CuAg2PS4 in I-4, no. 82 was studied in GW (G₀W₀@r2SCAN), where its quasiparticle weight at valence top equals 0.73 and its quasiparticle weight at conduction bottom equals 0.79.
Within GW (G₀W₀@r2SCAN), VCuO4 in Imma, no. 74 is found to have a quasiparticle weight at valence top of 0.65 and a quasiparticle weight at conduction bottom of 0.65.
Within GW (G₀W₀@r2SCAN), Ruddlesden–Popper TiNdNaO4 in P4/nmm, no. 129 is found to have a quasiparticle weight at valence top of 0.76 and a quasiparticle weight at conduction bottom of 0.76.
Cu2ZnGeTe3S in Cm was studied in GW (G₀W₀@HSE06), where its quasiparticle weight at valence top equals 0.76 and its quasiparticle weight at conduction bottom equals 0.78.
Within GW (G₀W₀@r2SCAN), Mg14CdZnO16 in Pmmm is found to have a quasiparticle weight at valence top of 0.80, a quasiparticle weight at conduction bottom of 0.85 and a calculated band gap with spin-orbit coupling of 5.06 eV.
Within GW (G₀W₀@r2SCAN), PtErSb in F-43m, no. 216 is found to have a quasiparticle weight at valence top of 0.76 and a quasiparticle weight at conduction bottom of 0.77.
Within GW (G₀W₀@r2SCAN), Ag2InGaS4 in I-4 is found to have a quasiparticle weight at valence top of 0.76 and a quasiparticle weight at conduction bottom of 0.80.
Cu2CdSiSe2S2 in Fmm2 was studied in GW (G₀W₀@r2SCAN), where its quasiparticle weight at valence top equals 0.71 and its quasiparticle weight at conduction bottom equals 0.79.